{"formula": "CsK2IrH6", "sg": "Fm-3m", "xc": "r2SCAN", "distance to the next valence band [eV]": 0.00}
{"formula": "Rb₂PdI₃Br", "sg": "Amm2", "xc": "r2SCAN+rVV10", "distance to the next valence band [eV]": 0.09}
{"formula": "K₂Pt(CN)₄I₂", "sg": "P2₁/c", "xc": "r2SCAN", "distance to the next valence band [eV]": 0.06}
{"formula": "K₃Mg₂CdCl₉", "sg": "P-3m1", "xc": "r2SCAN+rVV10", "distance to the next valence band [eV]": 0.00}
{"formula": "Pb₄Sn₂Ta₂O₁₃", "sg": "Imm2", "xc": "r2SCAN", "distance to the next valence band [eV]": 0.04}
{"formula": "BaMgSiS₄", "sg": "P2₁/m", "xc": "r2SCAN", "distance to the next valence band [eV]": 0.72}
{"formula": "BaGa4Se7", "sg": "Pmn21", "xc": "r2SCAN+rVV10", "distance to the next valence band [eV]": 0.00}
{"formula": "C3H7O2N", "sg": "P-1", "xc": "r2SCAN+rVV10", "distance to the next valence band [eV]": 0.03}
{"formula": "ScAl₇N₈", "sg": "Cm", "xc": "r2SCAN", "distance to the next valence band [eV]": 0.03}
{"formula": "TlAg₂RhBr₆", "sg": "R-3", "xc": "r2SCAN+rVV10", "distance to the next valence band [eV]": 0.05}
{"formula": "TGG (Tb₃Ga₅O₁₂)", "xc": "r2SCAN", "distance to the next valence band [eV]": 0.00}
{"formula": "Y₃AuO₆", "sg": "P-1", "xc": "r2SCAN", "distance to the next valence band [eV]": 0.24}
{"formula": "Zn₂InPN₄", "sg": "Pmn2₁", "xc": "r2SCAN", "distance to the next valence band [eV]": 0.33}
{"formula": "RbCuS", "sg": "Pnma", "xc": "r2SCAN+rVV10", "distance to the next valence band [eV]": 0.00}
{"formula": "AlC₃NS₂Cl₅", "sg": "P-1", "xc": "r2SCAN+rVV10", "distance to the next valence band [eV]": 0.60}
{"formula": "Pb₂HoAl₃O₈", "sg": "Pn-3m", "xc": "r2SCAN", "distance to the next valence band [eV]": 0.00}